Calculated properties

Zn3Hg4CdTe8 (R3m) / DFT-r2SCAN (remark: doubtful: the gap is so narrow that the bands may be inverted) / hole effective mass mh* harmonically averaged over directions 0.068 mₑ
CdMg4SSe4 (Imm2) / DFT-HSE06 / calculated smallest valence-to-conduction band gap at the same k-point 3.277 eV
SrGeAs2O8 (C2/m) / DFT-PBEsol (remark: without LO-TO splitting) / ω_max(Γ) 905 cm⁻¹
ordered Cd0.5Zn0.5S (I-42d) / DFT-PBEsol / ε∞ (isotropic average) 6.274 / directionally averaged long-wavelength refractive index 2.505